Calculated properties

compound; space group; theory; result
Nb3PdC; Cmcm; r²SCAN; "first-neighbor distance r(Nb–C) 2.16 angstrom; first-neighbor distance r(Nb–Pd) 2.75 angstrom"
EuHf(PO4)2; C2/m; r²SCAN; "first-neighbor distance r(P–O) 1.50 angstrom; first-neighbor distance r(Hf–O) 2.02 angstrom; first-neighbor distance r(Eu–O) 2.60 angstrom"
C14H14CdN2O5S2; C2/c; r2SCAN+rVV10; "first-neighbor distance r(H–O) 0.98 angstrom; first-neighbor distance r(H–C) 1.08 angstrom; first-neighbor distance r(C–O) 1.26 angstrom; first-neighbor distance r(N–C) 1.34 angstrom; minimum C–C interatomic distance 1.38 angstrom; first-neighbor distance r(C–S) 1.74 angstrom"
La3Rh4Pb13; Pm-3n; r²SCAN; "first-neighbor distance r(Rh–Pb) 2.76 angstrom; minimum Pb–Pb interatomic distance 3.14 angstrom; first-neighbor distance r(La–Pb) 3.53 angstrom"
Dy1 O8 Rb1 Se2; P-3, trigonal; r²SCAN; "first-neighbor distance r(Se–O) 1.61 angstrom; first-neighbor distance r(Dy–O) 2.24 angstrom; first-neighbor distance r(Rb–O) 3.19 angstrom"
RbGaSnF6; P3; r²SCAN; "first-neighbor distance r(Ga–F) 1.85 angstrom; first-neighbor distance r(Sn–F) 2.24 angstrom; first-neighbor distance r(Rb–F) 2.79 angstrom"
In1 Mo1 Zr2; P4/mmm, tetragonal; r²SCAN; "first-neighbor distance r(Zr–Mo) 2.89 angstrom; first-neighbor distance r(Zr–In) 3.08 angstrom"
PbGa2Cl2F6; P-3m1; r2SCAN+rVV10; "first-neighbor distance r(Ga–F) 1.79 angstrom; first-neighbor distance r(Ga–Cl) 2.13 angstrom; first-neighbor distance r(Pb–F) 2.44 angstrom"